Calculated properties

r²SCAN+rVV10 run on tetragonal LiZnIn3Bi4 (P-42m) finished: magnetization M = 0.00 μB per atom
r²SCAN+rVV10 run on Sc2Br3 (C2/m) finished: magnetization M = 0.00 μB per atom
r²SCAN+rVV10 run on monoclinic Sc2VTe5 (C2/m) finished: magnetization M = 0.00 μB per atom
r²SCAN+rVV10 run on hexagonal CuCoSe2 (P63mc) finished: magnetization M = 0.00 μB per atom
r²SCAN+U run on hexagonal CuFe3O5 (P-62m) finished: magnetization M = 0.00 μB per atom
PBEsol run on trigonal ordered NiSb0.25As0.75 (P-3m1) finished: magnetization M = 0.00 μB per atom
r²SCAN+U run on rhombohedral MnO (R-3m) finished: magnetization M = 0.00 μB per atom
r²SCAN run on orthorhombic Pt2O3 (Cmce) finished: magnetization M = 0.00 μB per atom